First-principles data

Compound; Symmetry; Theory; E_f [eV per atom]
In5F12; Im-3; r²SCAN+rVV10; -2.57